Calculations on trigonal Sc₂CuGa₃ in P3m1, #156 with r2SCAN+D3(BJ)-ATM yield a ΔE_f of -0.65 eV per atom.
With GAM, we obtain for Sc2LiAlGa in Pmc21 (remark: doubtful: it relaxed to a cell whose proportions differ from the given one's by over 8%) a ΔE_f of -0.16 eV per atom.
Calculations on tetragonal CaRhIrSn₂ in P4/nmm, #129 with DFT (r2SCAN) yield a ΔE_f of -0.60 eV per atom.
Calculations on Sn4S7Te in Pm with HSE06+D3(BJ) yield a ΔE_f of -0.53 eV per atom.
With OFR2, we obtain for hexagonal Sn₂SiGe in P6₃mc, #186 (remark: doubtful: it includes the strain energy of another functional's geometry) a ΔE_f of 0.07 eV per atom.
With MACE-MPA-0 (machine-learned potential), we obtain for trigonal SnPt₃Te₈ in P3̄m1, #164 a ΔE_f of -0.36 eV per atom.
With PET-OMat-S (machine-learned potential), we obtain for Mg2HgZnSe4 in I-42m a ΔE_f of -0.84 eV per atom.
Calculations on cubic Ta₃NbRu₁₂ in Im3̄m, #229 with DFT (r2SCAN) yield a ΔE_f of -0.19 eV per atom.